PdNi2Si2 (I4/mmm), at 2 GPa by PBEsol => density of states within about 0.2 eV of the Fermi level 0.589 states/eV per atom
PdCuAsO (P4/nmm) by LDA+U => density of states within about 0.2 eV of the Fermi level 0.533 states/eV per atom